{"formula": "Nb₆Mo₅Cu", "sg": "Immm, No. 71", "xc": "PET-OMat-S (machine-learned potential)", "enthalpy of formation [eV/atom]": -0.04}
{"formula": "YGeBi", "sg": "Cmcm, No. 63", "case": "(001) surface plane, slab thickness = 10.4 Å", "xc": "HSE", "remark": "doubtful: it includes the strain energy of another functional's geometry", "surface energy [J/m2]": 0.71}